Simulation summary

Q: What does HSE06 hybrid DFT give for the (001) surface of HfSe2S [P21/m] (ending in 2 Se over Hf, from the bulk band edges)?
A: The E_vac − E_VBM is 6.05 eV.

Q: What does HSE06 hybrid DFT give for a statistically disordered mixed crystal of InGaAs (In fraction 0.244) [F4̄3m]?
A: The calculated Eg is 1.10 eV.

Task: estimate the r2SCAN with HSE06 band edges result for B vacancy in CsBaB3O6 [P321] (site 6g at 0.2 0.58 0.71).
Answer: ZPL position for electron capture by a center of charge 0 3.08 eV, dFC (electron capture, initial charge state 0) 1.76 eV, mean phonon energy ħω for electron capture at q = 0 65 meV, classical electron capture barrier for charge state 0 0.25 eV, peak emission energy Eem for electron capture at charge 0 (if radiative) 1.32 eV and emission FWHM at room temperature for electron capture in charge state 0 0.86 eV

Q: What does r2SCAN meta-GGA give for A-site-ordered perovskite YCu₃Mn₄O₁₂?
A: The magnetisation μ0M is 0.62 T and the spin polarization P at the Fermi energy is 100 %.
When it is measured, the saturation moment per atom is 0.47 μB (distorted perovskite, NaMn7O12 type, 4.2 K, magnetisation isotherms).

Task: estimate the r2SCAN meta-GGA result for distrontium cerate(110) [Pbam] (top layer Sr, then O).
Answer: outward shift δz of outer Sr atoms with respect to mid-slab -0.22 angstrom

Task: estimate the r2SCAN+rVV10 result for CaC12 [P6/mmm].
Answer: calculated single-layer band gap 0.00 eV

Task: estimate the r2SCAN meta-GGA result for LaMnSbO(101) [P4/nmm] (top layer Sb, then MnO).
Answer: outward shift δz of outer Sb atoms with respect to mid-slab 0.15 angstrom

Q: What does r2SCAN+U give for the (010) surface of CaFeGe2O6 [C2/c] (ending in 2 O over Ca, from the bulk band edges)?
A: The E_vac − E_VBM is 5.06 eV.

Task: estimate the r2SCAN meta-GGA result for a random alloy of Hf3Ge0.5Si1.5 [P4/mbm].
Answer: volume per atom 18.1 Å³ per atom

Task: estimate the r2SCAN meta-GGA result for Sr₂ZnAsN(100) [P2₁/m] (top layer SrN, then Sr).
Answer: empty surface state depth below EC 0.23 eV and isotropic surface stress f (tensile positive) 1.3 N/m

Q: What does r2SCAN+rVV10 give for a single aluminum impurity atom in rocksalt praseodymium arsenide (remark: it replaces As; with a chemical potential of -3.55 eV for the replaced atom)?
A: The enthalpy of dissolution of the solute from its elemental form is 0.56 eV.

Task: estimate the r2SCAN with HSE06 band edges result for a C atom occupying a P lattice site in Ag₂Cd₃P₁₀ [R3m] (site 3a at 0 0 0.53).
Answer: (0/-1) defect level above the top of the valence band 0.19 eV and (0/-1) defect level below the bottom of the conduction band 1.33 eV